First-principles data

HSE06 predicts that a neutral In antisite on the Y site (In_Y) in In4LaScY2 (space group R-3m) (32-atom cell) has a density of states within about 0.4 eV of the Fermi energy of 0.514 states/eV per atom. r2SCAN predicts that Al5CuNi2 (space group R3m) has a V/N of 13.6 Å³/atom. evGW0@PBEsol gives ordered Cd0.5Hg0.25Mg0.125Zn0.125Te (space group P1) a computed Eg of 0.93 eV. r2SCAN gives a neutral Y vacancy defect (Vac_Y) (14-fold site) in OY4 (space group Pm-3m) (35-atom cell, Y-rich) a ΔEf of 1.64 eV. vdW-DF-cx gives Sb substituting for S (site 1 of 6) in BiAs3S6 (space group P21/m) (1 in 24) (remark: doubtful: it includes the strain energy of another functional's geometry) an energy of substitution of 1.18 eV. SCAN+rVV10 predicts that a neutral Ga vacancy defect (Vac_Ga) in ordered Sc0.75Ga0.25N (space group C2/m) (32-atom cell) (remark: doubtful: the moment doesn't fit the electron count, so bands are partly filled on this k-mesh) has a cell spin magnetic moment of 1.431 μ_B and a largest local magnetic moment (spin contribution) of 0.165 μ_B. PET-OMAD-S (machine-learned potential) predicts that Ir4Nb3V (space group I4/mmm) has a formation energy of -0.49 eV/atom. N12-SX gives a Se-on-P substitution (Se_P) in a sheet of CaPS3 (1 in 6) (remark: doubtful: the cell's symmetry or starting geometry may have kept it from a lower structure) an IP of 6.27 eV. HSE06 gives Ag3Au2In16Ni3 (space group I222) a formation energy of -0.10 eV/atom. PBEsol predicts that a S-on-Se substitution (S_Se) (site 2 of 2) in AsBiSc4Se2 (space group P2/m) (1 in 8) has a density of states within about 0.4 eV of the Fermi energy of 0.429 states/eV per atom. r2SCAN predicts that a two-dimensional structure of Pt3S3Se5V (space group Cm) (1 layer) (remark: doubtful: it includes the strain energy of another functional's geometry) has a formation energy of -0.51 eV/atom. r2SCAN gives As2NNi2Sr2 (space group C2/m) a lattice constant a of 11.60 angstrom, a unit-cell edge length b of 3.969 angstrom, a lattice constant c of 7.050 angstrom, a density of 5.738 g cm⁻³, an avg. NN distance rNN of 2.207 angstrom and a lattice angle β of the conventional cell of 125.5 °.